Simulation summary

The etch step (*Ge)3GeI + HI(g) → (*Ge)2GeI2 + *GeH (HI breaking the Ge-Ge back bond) on mono-H-terminated Ge(111), one H per top-layer Ge (periodic surface cell, 1.25 nm² in area) was studied in rev-vdW-DF2//r2SCAN+rVV10 (remark: not checked against measurements), where its E<sub>ads</sub> of the reactant prior to reaction (more negative = stronger binding) equals -0.22 eV and its minimum ΔE<sub>rxn</sub> over the sites sampled (separated reactants → product) equals 0.64 eV. The reaction O-Mn(iPr-amd)* + H2S → O-Mn(SH)* + HiPr-amd (co-reactant's ligand exchange; following O-H* + Mn(iPr-amd)2 → O-Mn(iPr-amd)* + HiPr-amd; the grafted Mn is bonded to one O and one OH of the surface; iPr-amd = N,N'-diisopropylacetamidinato) on α-cristobalite SiO<sub>2</sub>(101) with 4.9 Q3 silanols (single Si-OH) per nm² (slab model with a 1.63 nm² lateral cell) was studied in r2SCAN+rVV10 (remark: not checked against measurements), where its adsorption energy before reaction, E(adsorbed) − E(separated) equals -0.46 eV, its reaction energy with both reactants and products at infinite separation equals 0.39 eV, its reaction energy from separated reactants to separated products, best site found equals 0.20 eV, its energy of reaction from isolated reactants to adsorbed products, before any product desorbs equals -1.49 eV and its ΔE<sub>des</sub> of the gaseous product equals 1.89 eV. The reaction Ga(CH3)3(g) + H* → Ga(CH3)2* + CH4(g) (exchange with a surface group; the two bonds swap partners) at a surface Ge atom next to Si on H-terminated Si(001)-(2×1) (simulation box cross-sectional area: 2.36 nm2) was studied in RPBE//r2SCAN+rVV10 (remark: not checked against measurements), where its E(pre-reaction complex) − E(surface) − E(gas-phase reactant) equals 0.27 eV, its E<sub>rxn</sub> (non-interacting reactants to non-interacting products) equals -0.81 eV, its E(adsorbed products before desorption) − E(separated reactants) equals -0.60 eV and its energy required to desorb the gaseous product equals -0.21 eV. Within HSE06-D3(BJ)//r2SCAN+rVV10, the reaction GaCl3(g) + NH2* → NH(GaCl2)* + HCl(g) (exchange with a surface group; the two bonds swap partners) at a surface In atom on otherwise unpassivated InN(10-10) surface (co-adsorbed H on an adjacent N, slab supercell with 1.61 nm² surface area per side) (remark: not checked against measurements; the surface rearranged as it relaxed) is found to have an adsorption energy before reaction, E(adsorbed) − E(separated) of -3.78 eV and a reaction energy with both reactants and products at infinite separation of 0.20 eV. The reaction Ga(C2H5)3(g) → Ga(C2H5)2* + C2H5* (dissociative adsorption) at two atoms of one trimer (bare As and bare As) on clean (111)B surface of GaAs with 2×2 reconstruction (slab model with a 1.66 nm² lateral cell) was studied in r2SCAN+rVV10 (remark: not checked against measurements), where its adsorption energy before reaction, E(adsorbed) − E(separated) equals -0.79 eV and its best-site reaction energy, separated reactants to product (best of the sites found) equals -1.31 eV. The reaction Si-H* + GaEt3 → Si-Et* + GaHEt2 (ligand's swap with surface hydrogen) on Si(100)-(2×1), with one H on each dimer atom (1.18 nm² cell) was studied in RPBE//r2SCAN+rVV10 (remark: not checked against measurements), where its E(pre-reaction complex) − E(surface) − E(gas-phase reactant) equals 0.40 eV, its E<sub>rxn</sub> (non-interacting reactants to non-interacting products) equals -0.04 eV, its overall reaction energy at the most favourable site found (isolated reactants → isolated products) equals 0.01 eV, its E(adsorbed products before desorption) − E(separated reactants) equals 0.68 eV and its energy required to desorb the gaseous product equals -0.72 eV. Within r2SCAN+rVV10, the reaction O-H* + MgCp2 → O-Mg(C5H5)* + CpH (first ligand exchange) on hydroxylated monoclinic HfO2(001), with 7.6 bridging OH per nm² (1.06 nm² cell) (remark: not checked against measurements) is found to have an adsorption energy before reaction, E(adsorbed) − E(separated) of -1.19 eV, a reaction energy with both reactants and products at infinite separation of -1.04 eV, a reaction energy from separated reactants to separated products, best site found of -1.85 eV, an energy of reaction from isolated reactants to adsorbed products, before any product desorbs of -1.57 eV and a ΔE<sub>des</sub> of the gaseous product of 0.53 eV. The reaction Si-N-H* + Ti(NMe2)4 → Si-N-Ti(NMe2)3* + HNMe2 (next cycle's ligand exchange; following N-H* + SiCl4 → N-SiCl3* + HCl and then N-SiCl3* + NH3 → N-SiCl2(NH2)* + HCl and then N-SiCl2(NH2)* + NH3 → N-SiCl(NH2)2* + HCl and then N-SiCl(NH2)2* + NH3 → N-Si(NH2)3* + HCl; the grafted Si is bonded to one NH of the surface) on (0001) surface of β-Si<sub>3</sub>N<sub>4</sub> covered with NH<sub>2</sub> (6.0 nm⁻²) and NH (6.0 nm⁻²) (simulation box cross-sectional area: 1.50 nm2) was studied in rev-vdW-DF2//r2SCAN+rVV10 (remark: not checked against measurements), where its E(pre-reaction complex) − E(surface) − E(gas-phase reactant) equals -0.62 eV, its E<sub>rxn</sub> (non-interacting reactants to non-interacting products) equals -0.43 eV and its E(adsorbed products before desorption) − E(separated reactants) equals -0.24 eV. The etch step *W + *OH + HCl(g) → *W-Cl + H2O(g) (HCl turning OH into H2O; once the site has reacted with 1 HCl) on unmodified (001) face of monoclinic-phase WO<sub>3</sub> (periodic surface cell, 1.08 nm² in area) was studied in rev-vdW-DF2//r2SCAN+rVV10 (remark: not checked against measurements), where its E<sub>ads</sub> of the reactant prior to reaction (more negative = stronger binding) equals -0.59 eV, its energy of the separated products relative to the separated reactants equals 1.51 eV and its energy of reaction from the isolated reactants to the adsorbed products, without desorption equals -0.60 eV. Within HSE06-D3(BJ)//r2SCAN+rVV10, the reaction O-H* + WF6 → O-WF5* + HF (first ligand exchange) on chlorinated α-Al<sub>2</sub>O<sub>3</sub>(0001) (terminal Cl density 5.1 nm⁻², bridging OH density 5.1 nm⁻²) (simulation box cross-sectional area: 1.37 nm2) (remark: not checked against measurements; includes a rearrangement of the surface) is found to have an E(pre-reaction complex) − E(surface) − E(gas-phase reactant) of -0.38 eV. The reaction Zn(C2H5)2(g) + H* → ZnC2H5* + C2H6(g) (exchange with a surface group; the molecule's C atom bonds to the surface group's H atom, and the rest of the molecule stays on the surface) at a surface P atom on H-terminated In<sub>0.5</sub>Ga<sub>0.5</sub>P(001)-(2×2) (each dimer capped by a single H, 1.28 nm² supercell) was studied in r2SCAN+rVV10 (remark: not checked against measurements; one random arrangement of the alloy), where its E(pre-reaction complex) − E(surface) − E(gas-phase reactant) equals -0.77 eV, its E<sub>rxn</sub> (non-interacting reactants to non-interacting products) equals -1.17 eV, its E(adsorbed products before desorption) − E(separated reactants) equals -1.45 eV and its energy required to desorb the gaseous product equals 0.28 eV. Within HSE06-D3(BJ)//r2SCAN+rVV10, the reaction GaCl3(g) → GaCl2* + Cl* (dissociative adsorption; GaCl2 goes to the Sb atom and Cl to the Ga atom) at two bonded surface atoms (bare Ga and bare Sb) on clean GaSb(110) surface (slab model with a 1.58 nm² lateral cell) (remark: not checked against measurements) is found to have an adsorption energy before reaction, E(adsorbed) − E(separated) of -2.33 eV and a reaction energy from separated reactants to product of -2.00 eV.